Computed values

* RuAl (Pm-3m), under a constant hydrostatic pressure of 4 GPa, in tension along [111], other stresses relaxed, stress and strain counted from the hydrostatic state: r²SCAN (remark: run without spin, though a magnetic state lies lower at the highest stress) d(Ru–Al) of the most stretched bond at tensile strain ε = 12.5% 2.888 Å